formula; case; functional; remark; result
a regular Hf-O bond near the interface of monoclinic HfO2(001) on amorphous SiO2; 0.3 Å into the monoclinic HfO2 from interface 1, total charge 0, reaction: Hf-O + H2S → Hf-SH + H-O; r²SCAN + harmonic transition-state theory; "one path at one site in one model; only H's modes are counted; no tunnelling; not checked against measurements"; "kinetic isotope effect on the forward rate, hydrogen over deuterium (at 125 °C) 2.7; kinetic isotope effect on the forward rate, hydrogen over deuterium (at 400 °C) 2.0; kinetic isotope effect on the reverse rate, hydrogen over deuterium (at 125 °C) 4.6; kinetic isotope effect on the reverse rate, hydrogen over deuterium (at 400 °C) 2.6"
oxygen vacancy near the interface of (0001)-oriented Al0.25Ga0.75N with Al2O3; 1.1 Å into the amorphous Al2O3 from interface 1, the Ga face, (0001), of Al0.25Ga0.75N against Al2O3, total charge +2, reaction: H in the O vacancy + H on a nearby anion → the vacancy + H2; r²SCAN + harmonic transition-state theory; "one path at one site in one model; the reactants have a lower arrangement; only H's modes are counted, with one too many at the saddle; no tunnelling; not checked against measurements"; "kinetic isotope effect on the forward rate, hydrogen over deuterium (at 125 °C) 2.1; kinetic isotope effect on the forward rate, hydrogen over deuterium (at 400 °C) 1.4"